Simulation summary

## zinc-blende CdS in F-43m, Ti on Cd's site
DD-RSH-CAM results
d$_{min}$(Ti–S), q = +2: 2.28 Å
off-center displacement of Ti (charge state +2): 0.03 Å
d$_{min}$(Ti–S), q = +1: 2.40 Å
off-center displacement of Ti (charge state +1): 0.04 Å
d$_{min}$(Ti–S), q = 0: 2.51 Å
off-center displacement of Ti (charge state 0): 0.03 Å